formula; system; functional; remark; ⁶⁷Zn NMR quadrupolar coupling parameter C_Q [MHz]
InGaZnO4 with an amorphous structure; "Zn atom (bonded to 5 O; 3.93 Å from the defect) at interstitial H (charge +1; as a hydroxyl; nearest metals Zn at 2.2 Å, In at 2.6 Å, Ga at 2.7 Å, In at 2.8 Å and Ga at 2.9 Å)"; LAK on r2SCAN geometries; "such values missed their lab check; a learned potential made the glass"; 19.1